Computed values

r2SCAN meta-GGA gives Na₂PdPtO₄ [P2/m] an average Bader volume of Na of 8.0 Å^3, an average Bader volume of Pd of 17.6 Å^3, an average Bader volume of Pt of 12.6 Å^3 and an average Bader volume of O of 12.4 Å^3.
r2SCAN+rVV10 predicts that SmBr₃ [Cmcm] has an average Bader volume of Sm of 17.7 Å^3 and an average Bader volume of Br of 33.0 Å^3.